Q: What does DFT-HSE06 give for lanthanum at the hafnium position paired with tungsten at the hafnium position in ZrHfO4 (Pc) (polar orthorhombic phase, Hf and Zr in alternate (001) planes, charge -2, spin 3/2, about C1 symmetry, nucleus: Zr with 7 O at 2.05 to 2.31 Å, 3.46 Å from the atom with the most spin) (remark: hardly checked against measurements for such a metal; the isotropic part is numerically unsure by about 3 MHz; the isotropic part lacks core polarization)?
A: The isotropic hyperfine parameter a for zirconium-91 is -5.88 MHz.

Q: What does DFT-HSE06 give for silicon at the zirconium position paired with yttrium at the zirconium position in monoclinic ZrO2 (P21/c) (charge 0, spin 1/2, about C1 symmetry, nucleus: Zr with 7 O at 2.05 to 2.27 Å, 2.27 Å from the atom with the most spin) (remark: a lower, rearranged state exists; the isotropic part is numerically unsure by about 3 MHz; the isotropic part lacks core polarization)?
A: The isotropic hyperfine parameter a for zirconium-91 is 6.18 MHz.